| Compound | Space group | System | Theory | Remark | Result |
|---|---|---|---|---|---|
| KAsSe₂ | Cc | substitutional sulfur impurity at the selenium site (site 2 of 4), substitution level 1/16 | DFT-HSE06 | - | calculated largest energy gap near the Fermi level 2.344 eV; calculated energy separation between the highest filled and lowest empty states 2.344 eV |
| A15 Mo₃Ir | - | substitutional rhenium impurity at the iridium site, substitution level 1/8 | GAM | - | electronic density of states near the Fermi level (within about 0.4 eV) 1.069 states/eV per atom |
| HfGa₂ | Cmmm | - | SCAN+rVV10 | - | electronic density of states near the Fermi level (within about 0.4 eV) 0.324 states/eV per atom |
| Sc₃HfSn₂C₂ | P3m1 | (112̄0) surface plane, film 8.3 angstroms in thickness | r2SCAN+SOC | doubtful: it includes the strain energy of another functional's geometry | E_surf 1.8 J/m² |
| CsO₂Cl | Cmcm | (100) surface plane, film 9.7 angstroms in thickness | DFT-r2SCAN | - | ⟨dNN⟩ 1.950 Å; z_max − z_min of the slab's atomic positions 8.935 Å; shortest interatomic distance d_min 1.558 Å |
| In₄AlAsSb₄ | Imm2 | substitutional tin impurity at the antimony site (site 2 of 4), substitution level 1/12 | r2SCAN+SOC | doubtful: it includes the strain energy of another functional's geometry | energy of substitution 1.0 eV |
| SrIn₂N₂ | P6₃/mmc | (112̄0) surface plane, film 7.0 angstroms in thickness | DFT (LDA) | - | electron affinity 3.0 eV |
| Rb3TaS2Se2 | Fmm2 | - | MS0 | - | hole effective mass (harmonic mean over directions) 1.522 mₑ |